Simulation summary

* beta-Si3N4 in P63/m, C on Si's site next to C on Si's site, charge -2, Cs symmetry: PBEsol at r2SCAN's lattice (remark: further local modes may be missing) C–N separation averaged over 3 neighbours of the defect's other carbon atom (84-site supercell, single-k-point sampling) 1.467 Å, interatomic distance d_C–N averaged over 3 N atoms adjacent to one member of the defect's C pair (single-k-point calculation, 84-site supercell) 1.468 Å